When CrB-type tantalum monoboride is calculated with r2SCAN+rVV10, the modulus of elasticity in shear is 233 GPa and the modulus of elasticity is 556 GPa.

When IrFe₃Sc₂ in P6₃/mmc, no. 194 is calculated with r2SCAN, the volume per atom is 15 Å3/atom.

We ran HSE06 with spin-orbit coupling where it matters, at 300 K on 3R-copper gallium oxide and found that its hole density-of-states effective mass (HSE06) is 11.41 m_0.

When the (103) surface of Pd13B2 in P-1 is calculated with RPBE, the surface energy per unit area is 1.2 J/m².